Q: What does HSE06 hybrid DFT give for an O vacancy with added F near the interface of orthorhombic Hf0.5Zr0.5O2(100) on amorphous SiO2 (5.9 Å into the orthorhombic Hf0.5Zr0.5O2 from interface 1) (remark: one site in one model; not checked against measurements)?
A: The binding energy (positive if bound) relative to interstitial F 3.5 Å into the orthorhombic Hf0.5Zr0.5O2 (Fermi level at the VBM of orthorhombic Hf0.5Zr0.5O2) is 3.76 eV, the binding energy (positive if bound) relative to interstitial F 3.5 Å into the orthorhombic Hf0.5Zr0.5O2 (Fermi level at mid-gap of orthorhombic Hf0.5Zr0.5O2) is 3.76 eV and the binding energy (positive if bound) relative to interstitial F 3.5 Å into the orthorhombic Hf0.5Zr0.5O2 (Fermi level at the CBM of orthorhombic Hf0.5Zr0.5O2) is -0.19 eV.